Calculated properties

r2SCAN+rVV10 shifted to the HSE06 gap run on C22H32N12O10Zn in #2 finished: onset of direct absorption at 1 per μm = 3.85 eV, calculated onset above band gap = 0.04 eV, onset of direct absorption at 10 per μm = 4.44 eV, direct absorption at 589 nm = 0.00 per μm, efficiency of an ideal solar cell 0.5 μm thick by direct absorption = 0.1 %
r2SCAN shifted to the HSE06 gap run on BaTi(AsO4)2 in #147 finished: onset of direct absorption at 1 per μm = 4.78 eV, calculated onset above band gap = 0.17 eV, onset of direct absorption at 10 per μm = 5.03 eV, direct absorption at 589 nm = 0.00 per μm, efficiency of an ideal solar cell 0.5 μm thick by direct absorption = 0.0 %